Calculated properties

r2SCAN meta-GGA run on LaSc2MgCu4 (R-3m) finished: real part of the dielectric function at 633 nm = -6.1, imaginary part of the dielectric constant at a wavelength of 633 nm = 11
r2SCAN meta-GGA run on Y2AuSi (P21/m) finished: real part of the dielectric function at 633 nm = 1.8, imaginary part of the dielectric constant at a wavelength of 633 nm = 16